{"formula": "one excess Li atom in amorphous carbon hydrogenated to 36 at.% H", "case": "averaged over the lowest-energy site in each cell", "xc": "r2SCAN", "remark": "not checked against measurements; the glass is a bond-switching model; charge or spin leaves the guest in some cells", "(+/0) charge transition level above the VBM [eV]": 1.07}
{"formula": "the reaction Pt(CH3)(CO)* → Pt(CH3)* + CO* on Si-terminated PtSi(011) (axes b < a < c)", "xc": "harmonic transition-state theory on optB88-vdW//rev-vdW-DF2", "remark": "the same calculation in rev-vdW-DF2 missed its lab check on barriers; a pose with a barely broken bond is lower", "log10 of the forward rate constant in s⁻¹ at 200 °C": 2.9, "log10 of the forward rate constant in s⁻¹ at 300 °C": 4.6, "log10 of the forward rate constant in s⁻¹ at 400 °C": 5.8}